Simulation summary

Within HISS, the (100) surface of Sc2MnGe2 [P4/mbm] (9.8 Å film) (remark: not the ground state) is found to have a calculated energy gap of 0.00 eV.
A film, in (100) orientation, of CrRh₃ (about 8 Å thick) was studied in DFT (LDA), where its calculated energy gap equals 0.00 eV.
PdPt₃Te₈ [R-3] was studied in hybrid DFT (HSE06), where its calculated energy gap equals 0.00 eV.
Within r2SCAN+D3(BJ)+SOC, BaCuScSe₃ [P2₁/m] is found to have a calculated energy gap of 0.63 eV.